Crystal, Symmetry, Case, Method, Remark, Result
Ru(0001) with 1 ML of H in fcc sites, -, "C atom (in C2H3; bonded to 2 H and C, and to Ru of the surface) of reacted C2H2 (turned into C2H3 (with H from the slab, on Ru)), coverage 0.99 per nm²", RPBE ΔSCF on r2SCAN+rVV10 geometries, other products may be lower, BE(C 1s) relative to the Fermi edge with single-line experimental calibration 283.67 eV
theta-alumina, -, "O vacancy defect (v_O), in its lowest form at each charge", DD-r2SCAN, the supercell may bias an open shell's anisotropy; not checked against measurements, "linear strain dependence of the formation energy under in-plane biaxial tension on (001), defect charge -1, Fermi level pinned at the valence band edge 30 meV/%; formation energy strain slope, uniaxial tension ∥ [100], q = -1, E_F − E_VBM = 0 -16 meV/%"
rhodium aluminide, "Pm-3m, cubic", "freestanding (110) thin film (t = 0.63 nm), 3 atomic layers, with 8 O atoms/nm² adsorbed in an ordered layer on the top face", PBEsol on rescaled r2SCAN geometries, this method missed its lab check on elements' work functions, average work function of the top and bottom surfaces 5.39 eV
gaseous HfH(iPr)3, -, name: hydridotriisopropylhafnium, r2SCAN-D4//ωB97X-D3(BJ), not checked against measurements, ionization energy without geometry relaxation 7.73 eV; IE_ad (rearranged cation structure) 7.06 eV
silicon nitride, -, "nitrogen recoil atom, β-Si3N4 structure, on a threefold axis, bonded to 3 Si, 182-atom cell at 0 K, kicked along [-0.01 0.26 -0.26 -1], 64° from pointing at a bonded neighbour, on a line that passes 1.5 Å from the N atom 2.4 Å ahead, one trajectory after a recoil of 17.2 eV", HSE06 on r2SCAN geometries, not checked against measurements, excess potential energy ΔE_pot over the pristine lattice at the trajectory's highest-energy snapshot 14.22 eV
bare NiAl(110), -, "C atom (bonded to 3 H and C; one of 3 alike) of intact adsorbed AlEt3, coverage 1.08 per nm²", r2SCAN+rVV10, -, C-H bond distance 1.09 Å; bonded C–C distance 1.53 Å; height relative to the topmost heavy atom of the surface before adsorption 4.6 Å
CH3CHCHCH2* → CH2CHCHCH2* + H* on Ir(111), -, -, harmonic transition-state theory on optB88-vdW//rev-vdW-DF2, the same calculation in rev-vdW-DF2 missed its lab check on barriers, "base-10 logarithm of the forward reaction rate constant in s⁻¹ at 200 °C 6.6; base-10 logarithm of the forward reaction rate constant in s⁻¹ at 300 °C 7.6; base-10 logarithm of the forward reaction rate constant in s⁻¹ at 400 °C 8.3; log10(k_rev/s⁻¹) at 300 °C, per site at unit coverages 6.0"
the aqueous reaction H2O2 + SiH(OH)(SiH3)(OSiH3) → H2O + Si(OH)2(SiH3)(OSiH3), -, "undissociated molecules at 1 mol/L in pure water, no explicit solvent", PBE0-D3(BJ)/SMD//B3LYP-D4, checked against only a few measurements, G(products) − G(reactants) at 25 °C -442.2 kJ/mol
fragmentation of gaseous Rh(NH2)2 into Rh(NH2) and NH2⁻ upon electron capture, -, -, CCSD(T)//ωB97X-D3(BJ), not checked against measurements, 0 K thermochemical limit for the reaction 2.28 eV
the reaction chain-C6* → CCCCC* + C* on Al-terminated Al3Ta(110), -, chain-C6: a chain of bare carbon atoms, r2SCAN+rVV10//rev-vdW-DF2, not checked against measurements, reaction energy for separately adsorbed reactants and products 0.90 eV
am-InGaZnO4, -, "O atom (bonded to 1 In and 3 Zn; 3.57 Å from the defect) at interstitial H (charge -1; as a hydroxyl; nearest metals Zn at 2.4 Å, Zn at 2.5 Å, Zn at 2.6 Å, In at 2.6 Å and Ga at 2.8 Å)", HSE06 on r2SCAN geometries, "such values missed their lab check; a learned potential made the glass; it may ionize in a larger cell; metals trap two of the electrons, and in HSE06 such forms are almost never as stable as charge +1", ¹⁷O quadrupole coupling C_Q (eQV_zz/h) 3.11 MHz
chromium–niobium neutral-atom pair in isolation, -, "lowest electronic state found, spin-unrestricted", scalar-relativistic r2SCAN, -, ⟨S^2⟩ at 0.6 Å separation 0.75; ⟨S^2⟩ at 0.7 Å separation 0.76; ⟨S^2⟩ at 0.8 Å separation 0.76; ⟨S^2⟩ at 0.9 Å separation 0.75; ⟨S^2⟩ at 1 Å separation 0.75; ⟨S^2⟩ at 1.1 Å separation 0.75
V_O near the a-Al2O3/a-InGaZn4O7 interface, -, "2.6 Å into the amorphous InGaZn4O7 from interface 2, total charge +1, reaction: H in the O vacancy → the vacancy + H on a nearby anion", HISS + transition-state theory with a kT/h prefactor, one path at one site in one model; the products have a lower arrangement; not checked against measurements, common logarithm of the zero-point-corrected back-reaction rate in s⁻¹ at 125 °C 10.4; common logarithm of the zero-point-corrected back-reaction rate in s⁻¹ at 400 °C 11.6
monoclinic (P21/c) ZrO2 with Ce on 6.25% of the cation sites, -, "clamped to the polar phase's (001) plane at -1% biaxial strain, in its own lowest orientation, one quasi-random Zr30Ce2O64 cell", r2SCAN+rVV10, -, mean Bader charge on Ce atoms 2.40 e; mean Bader charge on Zr atoms 2.68 e; mean Bader charge on O atoms -1.33 e
aminated (001)-oriented monoclinic HfO2 with surface densities of 3.8 nm⁻² for bridging NH2 and 3.8 nm⁻² for bridging OH, -, "surface Hf atom (bonded to 5 O and N, and to O of the adsorbate; 1.2 Å below the adsorbate-free surface's top heavy atom) beside the adsorbed product of the step N-H* + MoO2Cl2 → N-MoO2Cl* + HCl, coverage 0.95 per nm²", PBEsol ΔSCF on r2SCAN+rVV10 geometries, "its lab check passed, but had no case like this; the surface is metastable, as it has a lower form; its calibration, in a metal, may not carry over; the product may have lower forms; less sure for a transition metal in a compound", "Hf 4f7/2 binding energy (referenced to the vacuum level of the adsorbate-free surface, calibrated to one measured line) 20.13 eV"
a-InZnO (In:Zn = 1:1), -, "Zn atom (bonded to 4 O; 3.37 Å from the defect) at an O vacancy holding one H (charge -1; as H on metal; the missing O was bonded to 1 In and 3 Zn; nearest metals Zn at 1.8 Å, Zn at 2.1 Å, In at 2.2 Å, Zn at 2.4 Å and Zn at 3.3 Å)", HSE06 on r2SCAN geometries, "such values missed their lab check; a learned potential made the glass; it may ionize in a larger cell; metals trap two of the electrons, and in HSE06 such forms are almost never as stable as charge +1", ⁶⁷Zn quadrupole coupling C_Q (eQV_zz/h) -11.4 MHz
cyclo[CH2CH2CH2CH2CH2CH2] adsorbed on Ni(111), -, -, optB88-vdW//rev-vdW-DF2, the same calculation in rev-vdW-DF2 missed its lab check on binding energies, Gibbs adsorption energy within the harmonic approximation at 200 °C and 10 Pa 0.36 eV; Gibbs adsorption energy within the harmonic approximation at 300 °C and 10 Pa 0.58 eV; Gibbs adsorption energy within the harmonic approximation at 400 °C and 10 Pa 0.80 eV
"GaN(0001), with three Cl for every four top Ga atoms", -, "etch step *GaCl2 + HF(g) → *GaCl2-F + H (on 1 N) (HF splitting its H-F bond), 1.05 nm² cell", HSE06-D3(BJ)//r2SCAN+rVV10, not checked against measurements; a barrierless path may exist; a higher saddle may lie on the way; the polar slab has an unscreened field; the saddle covers only a later part of the step, "E(TS) − E(adsorbed state) 1.49 eV; saddle-point energy relative to the separated reactants 1.10 eV; maximum energy climb along the reaction path, from any state to a later one 1.49 eV"
"aqueous reaction Si(NHSiH3)2(OH)-NHSiH3 + HF + H3PO4 (Si–N cleavage, silicon nitride cluster model)", -, "3 further explicit waters, etchant at 1 mol/L, its parts already together, a second alternative to the lowest path found, associative path", r2SCAN-D4/SMD//B3LYP-D4, this method missed its lab check; ωB97M-V's Si-N barriers are far below those from measured etch rates, largest free energy barrier at 25 °C measured from the reactants or any preceding minimum 42.7 kJ/mol
pristine AlN(10-10), -, "reacted EtOH (split into C2H5O (on Al) and H (on N)), coverage 1.08 per nm²", r2SCAN on r2SCAN+rVV10 geometries, other products may be lower, "vacuum level (VL) shift due to the adsorbate, referenced to the adsorbate-free surface -0.20 eV"
V_O with 2 added H near the a-HfO2/a-In3GaZn2O8 interface, -, 6.4 Å into the amorphous In3GaZn2O8 from interface 1, HISS, one site in one model; a lower structure may be missing; the passivant doesn't stay bonded at the defect; not checked against measurements, "binding energy of 2 H relative to free atoms (positive = bound), with the Fermi level at the valence band maximum of amorphous In3GaZn2O8 10.60 eV; binding energy of 2 H relative to free atoms (positive = bound), with the Fermi level at midgap of amorphous In3GaZn2O8 7.42 eV"
"SiH4 on Ge(100)-(2×1) where every dimer carries one SH on one atom and one H on the other, the SH always on the same side of the row", -, "coverage 0.78 per nm², intact", r2SCAN+rVV10, -, "surface preparation energy (distortion to the adsorption geometry) 0.01 eV; deformation energy of the adsorbate 0.00 eV; adsorbate-slab interaction energy, excluding deformation energies -0.21 eV; dispersion component of the adsorption energy from the nonlocal correlation functional -0.15 eV; zero-point energy change upon adsorption (ΔZPE) 0.04 eV; highest-frequency harmonic mode of the adsorbate 2238 cm⁻¹"
bare Cu(100), -, "ordered monolayer of the thiol C6H6S (R-SH → RS* + ½ H2, R = phenyl), 4.51 molecules per nm², 2 per cell", optB88-vdW on rev-vdW-DF2 geometries, this kind of calculation missed its lab check; without the metal adatoms that real thiolates bind; such changes were mostly too negative; noisy by about 0.05 eV, change in work function after coating (Δφ) -1.48 eV
gas-phase reaction SbH2(NHtBu) → SbH2(NH2) + Me2C=CH2, -, -, PBE0-D3(BJ), not checked against measurements, "ΔH_rxn at 298 K 71.1 kJ/mol; reaction entropy ΔS_r (298 K, 1 bar) 182 J/(mol K)"
Zr in place of one Ni atom 0.3 Å below the Ni/Si-terminated NiSi(111) surface, -, "axes b < a < c, Zr relaxes off the site", BEEF-vdW on rescaled rev-vdW-DF2 geometries, "the same calculation in rev-vdW-DF2 missed its lab check on pure metals; a host atom moved far off its site; reference state: metastable, as a structure with a displaced host atom lies lower", "impurity segregation energy, E(this site) − E(same site type 4.0 Å deep) -2.12 eV"
Al-doped wurtzite Ga0.75Sc0.25N with Al on 16.7% of cation sites, -, "stress-free, one quasi-random Ga28Sc12Al8N48 cell", HSE06 on r2SCAN+rVV10 geometries, this method missed its lab check, theoretical bandgap (counting any defect levels) 3.97 eV
clean (110) facet of W, -, "(cyclopentadienyl)trimethoxohafnium adsorbed on a full inhibitor layer of bis(dimethylamino)dimethylsilane (bound by SiMe2(NMe2)2 → SiC4H12N* + C2H6N*; 1.3 per nm²), less one molecule per cell,, 1.48 nm² cell", transition-state theory on rev-vdW-DF2//r2SCAN+rVV10, not checked against measurements; with estimated vibrations, activation energy of non-dissociative desorption at 250 °C (Arrhenius) 2.45 eV; base-10 logarithm of the rate constant for desorption of the intact molecule in s⁻¹ at 150 °C -4.8; base-10 logarithm of the rate constant for desorption of the intact molecule in s⁻¹ at 250 °C 0.8; base-10 logarithm of the rate constant for desorption of the intact molecule in s⁻¹ at 350 °C 4.5
gaseous IrH(PF3)3, -, name: hydridotris(trifluorophosphine)iridium, ωB97M-V without VV10//ωB97X-D3(BJ), -, magnitude of the dipole moment 0.34 D
"atomic F adsorbed on fluorinated β-Ga2O3(010), with 2.9 terminal F and 8.7 bridging F per nm²", -, coverage 0.73 per nm², ωB97M-V//r2SCAN+rVV10, "not checked against measurements; the surface is metastable, as it has a lower form; a bond of the surface opens", "energy of adsorption, negative when adsorption is favorable -1.25 eV; adsorption energy with respect to 1/2 F2(g) -0.43 eV"
gaseous TeO2Br⁺, -, "singlet, rearranged, cation of: bromodioxotellurium", ωB97X-D3(BJ), -, harmonic wave number ν̃ of vibration 1 of 6 in order of increasing energy 164 cm⁻¹; harmonic wave number ν̃ of vibration 2 of 6 in order of increasing energy 212 cm⁻¹; harmonic wave number ν̃ of vibration 3 of 6 in order of increasing energy 327 cm⁻¹; harmonic wave number ν̃ of vibration 4 of 6 in order of increasing energy 576 cm⁻¹; harmonic wave number ν̃ of vibration 5 of 6 in order of increasing energy 691 cm⁻¹; harmonic wave number ν̃ of vibration 6 of 6 in order of increasing energy 957 cm⁻¹
tetragonal (P42/nmc) ZrO2 doped with 12.5 cation% Ge clustered on neighboring cation sites, -, "stress-free, Zr28Ge4O64 cell", r2SCAN, the same calculation in r2SCAN+rVV10 missed its lab check, "tr(ε^S)/3 (static, relative) 39.2; lowest principal static dielectric constant at constant strain 18.9; middle eigenvalue of the static dielectric tensor at fixed strain 46.0; maximum principal value of the clamped static dielectric tensor (constant strain) 52.8"
"fluorinated wurtzite ZnO(10-10), with 11.9 F per nm²", -, "Cl atom (in Cl3Hf; bonded to Hf, and to Zn of the surface) of reacted HfCl4 (split into Cl3Hf (on F, O and Zn) and Cl (on Zn)), coverage 0.75 per nm²", r2SCAN+rVV10, "the surface is metastable, as it has a lower form; other products may be lower", Cl-Hf bond distance 2.43 Å; length of the Cl-Zn bond to the substrate 2.45 Å; height relative to the topmost heavy atom of the surface before adsorption 0.2 Å